According to PBEsol ΔSCF on r2SCAN+rVV10 geometries, a surface Hf atom (bonded to 6 O, and to Xe of the adsorbate; 1.9 Å below the adsorbate-free surface's top heavy atom) beside reacted XeF2 (split into Xe (on Hf) and 2 × F (on Hf)) on hydroxylated m-HfO<sub>2</sub>(-111) slab with 2.3 singly coordinated and 2.3 bridge-bonded OH groups per nm² of surface (surface coverage 0.76 nm⁻²) (remark: its lab check passed, but had no case like this; other products may be lower; less sure for a transition metal in a compound) has a Hf 4f7/2 BE shift from the substrate signal of 0.07 eV.
At the r2SCAN ΔSCF on r2SCAN+rVV10 geometries level, a Hf atom (bonded to 4 F, and to 3 O of the surface) of intact adsorbed HfF4 on hydroxyl-covered (0001) face of alpha-Al<sub>2</sub>O<sub>3</sub> bearing 15.3 bridged OH groups per square nanometre (surface coverage 0.73 nm⁻²) (remark: not checked against measurements; less sure for a transition metal in a compound) shows a Hf 4f7/2 core-level shift with respect to Hf bound to 4 F atoms in gaseous HfF<sub>4</sub> of -4.36 eV, a Hf 4f7/2 CLS in the initial-state approximation, relative to Hf bonded to 4 F in an isolated HfF<sub>4</sub> molecule of -2.84 eV and a screening term in ΔE<sub>B</sub>(Hf 4f7/2) relative to Hf bound to 4 F in HfF<sub>4</sub>(g) of -1.52 eV.
According to r2SCAN ΔSCF on r2SCAN+rVV10 geometries, a Hf atom (in C12H16HfN; bonded to N and 10 C, and to O of the surface) of the adsorbed product of the step O-Hf(MeCp)2(OMe)* + NH3 → O-Hf(MeCp)2(NH2)* + MeOH (earlier: Hf(MeCp)2Me(OMe) binds at O-H and loses Me as CH4) on α-cristobalite SiO<sub>2</sub>(101) surface with 4.9 single silanol groups per nm² (surface coverage 0.61 nm⁻²) (remark: not checked against measurements; the product may have lower forms; less sure for a transition metal in a compound) has a core-level Hf 4f7/2 binding-energy shift (relative to Hf bonded to O and 11 C in gaseous Hf(MeCp)2Me(OMe)) of 0.77 eV, an initial-state part of the Hf 4f7/2 shift (relative to Hf bonded to O and 11 C in gaseous Hf(MeCp)2Me(OMe)) of 1.31 eV and a final-state (screening) part of the Hf 4f7/2 shift (relative to Hf bonded to O and 11 C in gaseous Hf(MeCp)2Me(OMe)) of -0.54 eV.